## TiTaNbC₃ in Imm2
HSE06 results
volume per atom: 11 Å^3/atom

## Sc₂HfCu₂ in P3̄m1, on the lattice of Sc2HfIr2
r2SCAN results
mean nearest-neighbor separation: 2.718 Å
Cu-site bond length averaged over the 11 nearest neighbours: 2.850 Å